Calculated properties

1. cubic carbon (C) in Fd-3m, #227, substitutional antimony dopant, defect charge +1, concentration 1e20 cm⁻³, carrier-phonon scattering not included: r²SCAN + T-matrix and Boltzmann transport (remark: this method missed its lab check on dopants that give free carriers) mean phonon-defect scattering rate (4 THz) 8.7 ns⁻¹, mean phonon-defect scattering rate (6 THz) 480 ns⁻¹, mean phonon-defect scattering rate (8 THz) 290 ns⁻¹, mean phonon-defect scattering rate (12 THz) 76 ns⁻¹, mean phonon-defect scattering rate (16 THz) 110 ns⁻¹, mean phonon-defect scattering rate (24 THz) 110 ns⁻¹
2. amorphous InGaZnO_x (In/Ga/Zn molar ratio 2/1/1), O atom (bonded to 2 In and 2 Zn; 3.69 Å from the defect) at an O vacancy holding two H (charge +2; as one H on metal and a hydroxyl; the missing O was bonded to 3 In; nearest metals In at 1.9 Å, In at 2.1 Å, In at 2.3 Å, In at 3.1 Å and Ga at 3.3 Å): DFT (r2SCAN) (remark: not checked against measurements; a learned potential made the glass; without the cell's charged background, about 0.2 eV higher per unit of positive charge; with the core hole its sign may differ) initial-state O 1s binding-energy shift (relative to its element's mean in the defect-free film) 0.52 eV, initial-state O 1s binding-energy shift (relative to the same atom without the defect) -0.03 eV
3. Si(OH)F$_{2}$–CH$_{3}$ + HF (aqueous Si–C cleavage, low-k organosilicate cluster model), 3 extra explicit H2O, [etchant] = 1 M, associative alternative to the lowest pathway found: r²SCAN-D4/SMD//B3LYP-D4 (remark: this method missed its lab check) Gibbs energy barrier at 25 °C (largest rise from the reactants or any minimum reached first) 129.5 kJ/mol
4. monoclinic hafnium dioxide, fluorine–fluorine defect pair (F$_{O}$–F$_{O}$), charge -1, spin 1/2, on the O site with 3 Hf at a mean 2.08 Å and the O site with 3 Hf at a mean 2.08 Å, about C1 symmetry, nucleus: F with 3 Hf at 2.23 to 2.33 Å, 1 F at 2.28 Å and 2 O at 2.53 to 2.54 Å, part of the defect, 2.23 Å from the atom with the most spin: r²SCAN on HSE06 geometries (remark: in a test radical the isotropic part was over 25% off the all-electron value) isotropic ¹⁹F hyperfine coupling a 19.1 MHz, axial ¹⁹F hyperfine coupling b (A∥ = a + 2b) 15.3 MHz
5. a-Si$_{3}$N$_{4}$ surface bearing 4.3 NH$_{2}$ groups and 4.3 NH groups per nm², reaction [C5H7O2]* + Ru(tmm)(CO)3 → [C5H7O2]Ru(tmm)(CO)2* + CO (Ru(tmm)(CO)3 = tricarbonyl(trimethylenemethane)ruthenium) at a full inhibitor layer of acetylacetone (enol) (bound by Hacac + NH2* → C5H7O2* + NH3; 3.4 per nm²), less one molecule per cell,, 1.16 nm² supercell: optB88-vdW//r²SCAN+rVV10 (remark: not checked against measurements; an unconfirmed saddle; its edge-sharing tetrahedra may be unusually reactive; one patch of a glass that a learned potential made; the slab has a lower form) transition-state energy (relative to the separated reactants) 1.02 eV, activation barrier (from the adsorbed state) 1.92 eV
6. aqueous [Ru(C$_{9}$H$_{6}$NO)(H$_{2}$O)$_{4}$]²⁺ ion, octahedral, doublet, ligand bound by 1 phenolic O and 1 ring N; ligand, in any protonation state: 8-hydroxyquinolinate: B3LYP-D4/C-PCM with 12 explicit outer waters mean bond length from Ru to the ligand's phenolic O 1.964 Å, mean bond length from Ru to the ligand's ring N 2.039 Å, mean bond length from Ru to water 2.095 Å, number of hydrogen bonds donated to the outer waters 8, number of hydrogen bonds accepted from the outer waters 3
7. Ti(CH₃)Cl₃* + AlCl₂* ⟶ Ti(CH₃)Cl₂* + AlCl₃* step at the Al-terminated γ-TiAl (110) slab: r²SCAN+rVV10//rev-vdW-DF2 (remark: the same calculation in rev-vdW-DF2 missed its lab check; the slab's lower magnetic state isn't used) activation barrier from the separately adsorbed reactants 0.40 eV
8. O-site N dopant in a-InGaZnO$_{4}$ (3 K/ps quench), mean over sites, E$_{F}$ = E$_{CBM}$, vs. ½N$_{2}$ and ½O$_{2}$: HSE06 (relaxed in HSE06) (remark: a learned potential made the glass; not checked against measurements, and a related check on crystals missed) formation energy (charge +1) 5.64 eV, formation energy (charge 0) 4.69 eV, formation energy (charge -1) 3.69 eV
9. magnesium- and vanadium-codoped wurtzite AlN, with 33.3% and 16.7% of cation sites occupied, respectively, zero external stress, random alloy modelled by one Al$_{24}$Mg$_{16}$V$_{8}$N$_{48}$ SQS: r²SCAN+rVV10 (remark: the same calculation in HSE06 missed its lab check) calculated band gap (counting any defect levels) 0.68 eV
10. amorphous TiO$_{2}$ with 4.1 OH per 100 Å² of surface, reaction O-H* + Mo(NtBu)2(NMe2)2 → O-Mo(NtBu)2(NMe2)* + HNMe2 (Mo(NtBu)2(NMe2)2 = bis(tert-butylimido)bis(dimethylamido)molybdenum), A = 1.46 nm², P = 10 Pa: transition-state theory on optB88-vdW//r²SCAN+rVV10 (remark: r2SCAN+rVV10 missed its lab check on sticking probabilities; a lower path may exist; one patch of a glass that a learned potential made; with estimated vibrations) Arrhenius activation energy of the reaction from the adsorbed state (250 °C) 0.13 eV, log10 of the rate constant of the reaction from the adsorbed state in s⁻¹ (250 °C) 12.6, log10 of the reverse rate constant in s⁻¹ (250 °C) 3.2, log10 of the reaction probability per collision (250 °C) 0.0
11. Ga-doped polar orthorhombic Hf$_{0.5}$Zr$_{0.5}$O$_{2}$ (Pca2₁) with Ga on 6.25% of cation sites and charge-compensating vacancies on 1.56% of O sites, film orientation (001), biaxial strain +2%, alloy model: one Hf$_{15}$Zr$_{15}$Ga$_{2}$O$_{63}$ SQS, domain state: single, tensor axes: 1 = long axis, 3 = P direction from the fluorite reference: DFT-PBEsol (remark: not checked against measurements) piezoelectric constant d33,f of a clamped film (along its normal) -5.26 pm/V
12. reaction Mo(Cp)* → Mo(cyclo[CCHCHCHCH])* + H* on Si-terminated hexagonal MoSi2(10-11): rev-vdW-DF2 (remark: this method puts whole depositions too far uphill) reaction energy (each species adsorbed separately) 0.00 eV
13. monoclinic SnLi in P2/m, #10, at the r2SCAN equilibrium geometry, lattice constants ordered b < a < c: LAK product ρλ of resistivity and mean free path (constant mean free path, from the conductivity's mean over directions) 13.7 ×10⁻¹⁶ Ω m²
14. cyclo[C(CH$_{3}$)CH$_{2}$CH$_{2}$CH$_{2}$CH$_{2}$CH$_{2}$]* on Mo(110): RPBE//rev-vdW-DF2 (remark: the same calculation in rev-vdW-DF2 missed its lab check) formation energy (against CH4(g) and H2(g)) 6.79 eV
15. GaAs(100)-(2×2), ending in As dimers with one H each, etch step *AsH + HF(g) → F (on 2 Ga) + *AsH-H (HF splitting its H-F bond), 1.28 nm² cell: r²SCAN+rVV10 (remark: not checked against measurements) adsorption energy before reaction (negative if bound) -0.32 eV, reaction energy (from the separated reactants to the product) -0.25 eV
16. amorphous indium-gallium oxide (3:1 In:Ga), In atom (neighbours O at 2.05, 2.14, 2.15, 2.19 and 2.19 Å; nearest metal Ga at 3.11 Å), quenched sample no. 3, free of defects: r²SCAN ΔSCF (remark: not checked against measurements; a learned potential made the glass) core-level In 3d binding-energy shift (relative to its element's mean in the defect-free film) 0.35 eV
17. RuAl(110) (clean surface), N atom (bonded to 2 C and Si, and to Ru of the surface) of intact adsorbed SiMe3(NMe2), coverage 1.00 × 10¹⁴ cm⁻²: RPBE ΔSCF on r²SCAN+rVV10 geometries (remark: its lab check passed, but had no case like this) core-level N 1s binding energy (from the Fermi level, calibrated to one measured line) 399.34 eV
18. wurtzite zinc monoxide, cobalt-for-zinc substitution, lowest-energy configuration for each charge state: hybrid DFT (HSE06) (remark: not checked against measurements) lowest principal value of the elastic dipole (positive if it expands the crystal) (charge +1, Fermi level at the valence band top) 0.0 eV, middle principal value of the elastic dipole (positive if it expands the crystal) (charge +1, Fermi level at the valence band top) 0.8 eV, highest principal value of the elastic dipole (positive if it expands the crystal) (charge +1, Fermi level at the valence band top) 1.7 eV
19. aqueous oxidation of the Si-Si bond of Si(SiH3)2(OH)-SiH3 (a cluster model of silicon) by peracetic acid with HF, +3 explicit H2O, [preassociated etchant] = 1 M, stepwise oxidation: LC-ωPBE-D3(BJ)/SMD//B3LYP-D4 (remark: this method missed its lab check; the change with temperature is unreliable) log10 of the Eyring rate per bond in s⁻¹ (80 °C, 1 mol/L of preassociated etchant) -3.9
20. Hf3Sb in I-4: DFT (r2SCAN) lattice constant a 11.202 Å, lattice constant c 5.665 Å; vs experiment: a = 11.19, c = 5.636 Å (Fe3P type, X-ray powder diffraction)
21. amorphous In-Ga-Zn oxide (In:Ga:Zn = 2:2:1), O atom (bonded to 3 In at 2.06 to 2.11 Å), defect-free, quenched sample 7: LAK on r²SCAN geometries (remark: such values missed their lab check; a learned potential made the glass) quadrupole coupling C_Q of ¹⁷O 3.95 MHz
22. R3m InGaZnO$_{4}$ with 25% of the In atoms replaced by Ce (3.1×10²¹ cm⁻³), crystal with separate Ga and Zn layers, neutral dopants in a periodic supercell, undoped r2SCAN lattice parameters, without SOC: DFT (r2SCAN) (remark: not checked against measurements; dopant states pin the Fermi level, so the carrier count is an estimate) share of the conduction band edge on Ce 0.8 %, spin splitting of the conduction band edge (minority minus majority) 0.005 eV
23. single Co adatom on a single pseudomorphic layer of Mo on Ta(110): RPBE (remark: not checked against measurements; the added element's arrangement is assumed) hopping diffusion barrier in the easiest direction 0.438 eV, barrier for exchange with a surface atom 0.774 eV
24. amorphous MoO$_{3}$ with 4.1 OH/nm² (model of the native oxide on Mo), reaction C3H9OSi* + H2O → C3H10OSi + OH* at a full inhibitor layer of (dimethylamino)trimethylsilane (bound by SiMe3(NMe2) + H* → SiC3H9* + C2H7N; 2.7 per nm²), A = 1.46 nm², P = 10 Pa: transition-state theory on r²SCAN+rVV10 (remark: this method missed its lab check on layers' densities and losses; one patch of a glass that a learned potential made) Arrhenius activation energy of desorption of the gaseous product (250 °C) 0.69 eV, log10 of the prefactor of desorption of the gaseous product in s⁻¹ (250 °C) 18.8, log10 of the rate constant of desorption of the gaseous product in s⁻¹ (250 °C) 12.1
25. reaction (MeCp)* → cyclo[C(CH2)CHCHCHCH]* + H* on Al/Sc-terminated Al3Sc(111): RPBE//rev-vdW-DF2 activation barrier from the adsorbed reactant 1.45 eV
26. monoclinic osmium disilicide (OsSi$_{2}$) in C2/m, #12, crystal structure from r²SCAN, cell edges b, c, a in order of increasing length: LAK + Boltzmann transport with a constant mean free path (remark: the same calculation in r2SCAN missed its lab check; its Fermi surface is small, so slight doping could change this greatly; it has a gap, or nearly one, in some functional, so may be no metal; a component's sign depends on the scattering that is assumed; so anisotropic that a polycrystal's value can lie far from the mean) ordinary weak-field Hall coefficient at 295 K (negative if electron-like) (averaged over directions) -8.56 ×10⁻¹⁰ m³/C
27. Zn in place of one Rh atom in the top plane of the Rh(110) surface: rev-vdW-DF2 height of Zn above the clean surface's top atoms 0.10 Å, displacement of Zn from the lattice site 0.10 Å, distance from Zn to the nearest Rh 2.66 Å, Bader charge of Zn 0.35 e, largest displacement of a host atom 0.02 Å
28. clean cobalt (0001) surface, ordered monolayer of the amine C18H39N (R-NH2 → RNH2*, R = octadecyl), molecules packed at 4.76 per nm², 1 to a cell: optB88-vdW on rev-vdW-DF2 geometries (remark: not checked against measurements; noisy by about 0.05 eV) work function of the uncoated surface 5.25 eV
29. Mo-substitutional Pd in freestanding ML 2H-MoS$_{2}$: r²SCAN+rVV10 (remark: such values missed their lab check) transition level above valence band (+2/+1) -0.66 eV, transition level below conduction band (+2/+1) 2.43 eV, transition level relative to the vacuum level (+2/+1) -6.82 eV, transition level above valence band (+1/0) 0.34 eV, transition level below conduction band (+1/0) 1.43 eV, transition level relative to the vacuum level (+1/0) -5.82 eV
30. hexagonal elemental ruthenium (Ru) in P6$_{3}$/mmc, #194, germanium solute on a ruthenium site at an edge ⟨a⟩ dislocation on the basal plane, 1/3⟨11-20⟩(0001) slip system, line direction ξ = ⟨1-100⟩, 1 defect per 9.3 Å of line length: r²SCAN on PBEsol geometries (remark: this method missed its lab check in other metals) binding energy to the dislocation (positive if they attract) 1.47 eV
31. bare Cu(100), etch step CF4(g) → CF3 (on 1 Cu) + F (on 2 Cu) (CF4 breaking its C-F bond), 1.01 nm² cell: r²SCAN+rVV10 F-C distance at the transition state (a bond that the reaction breaks) 1.97 Å, lower bound on the transition state's imaginary frequency 372 cm-1
32. RhTe2 in Pa-3, r2SCAN structure: DFT (r2SCAN) ballistic conductance per area (across the (001) plane) 0.499 ×10¹⁵ S/m², ballistic conductance per area (across the (110) plane) 0.508 ×10¹⁵ S/m², ballistic conductance per area (across the (111) plane) 0.495 ×10¹⁵ S/m²